Computed values

## Mg2TiO4 [Pnma], (001) surface
DFT (r2SCAN) results
remark: perhaps lowered by a distortion
surface energy γ: 1.20 J m-2

## monoclinic Br₈PaY [P2/c]
r²SCAN+rVV10 results
ρ: 4.56 g/cm^3
formation energy with respect to competing phases: 1 meV atom⁻¹
crystal binding energy relative to isolated atoms: 4.09 eV per atom